First-principles data

## Cd1 Ge1 O3 in C2/c, #15
HSE06 results
theoretical smallest direct gap: 3.471 eV

## ordered Hg₀.₆Zn₀.₄Te (100) surface in C2, #5, 5.0 Å film
vdW-DF3-opt2 results
theoretical smallest direct gap: 1.751 eV